Computed values

DFT (LDA) run on rhombohedral elemental antimony [R-3m, #166], (11-20) slab, 4.4 Å thick film (remark: doubtful: it includes the strain energy of another functional's geometry) finished: surface energy per unit area = 0.5 J/m2
DFT-r2SCAN run on cubic perovskite barium lithium fluoride, neutral native fluorine interstitial, 40-atom supercell finished: maximum host-atom displacement Δr_max = 0.557 angstrom
PW91 run on rhombohedral graphite (carbon), substitutional boron, B doping level: 3.12% finished: theoretical largest gap near EF = 0.245 eV, theoretical ε(lowest unoccupied) − ε(highest occupied) = 0.000 eV; vs experiment: undoped C (diamond, Fd-3m): band gap 5.5 eV (300 K)
DFT (LDA) run on hexagonal VBC [P-6m2, #187] finished: D(E) averaged from about 0.4 eV below to about 0.4 eV above EF = 0.640 states/eV per atom
DFT-PBEsol run on orthorhombic ZnCuO2 [Pmma, #51] finished: mean atomic volume = 14 Å^3/atom
optB88-vdW run on rhombohedral LaRbS2 [R-3m, #166], (11-20) slab, 8.5 Å thick film finished: electron affinity (EA) = 2.0 eV
DFT-PBEsol run on orthorhombic AgAu [Pmmn, #59], (010) slab, 8.1 Å thick film finished: surface energy per unit area = 1.1 J/m2
PET-OMat-S (machine-learned potential) run on orthorhombic NbTaAsP [Imm2, #44], (010) slab, 5.1 Å thick film finished: surface energy per unit area = 2.4 J/m2
DFT-r2SCAN run on trigonal Pb3SSeTe [P3m1, #156] finished: electron effective mass = 0.15 m0
WC run on rutile vanadium(IV) oxide [P42/mnm, #136], (100) slab, 11.3 Å thick film finished: magnetic moment = 0.3 μB/atom
DFT-PBEsol run on monoclinic In6As5Sb [Cm, #8] finished: mean atomic volume = 29 Å^3/atom
DFT-PBEsol run on trigonal Si3Ge2Sn [P3m1, #156] finished: C33 = 149.7 GPa, C44 = 39.75 GPa